Calculated properties

Crystal, Theory, Remark, Standard deviation over sites of the effective correlation energy U [eV]
interstitial O in non-crystalline In-Ga oxide of metal ratio In:Ga = 1:5, HSE06 (relaxed in HSE06), "a learned potential made the glass; not checked against measurements, and a related check on crystals missed", 0.33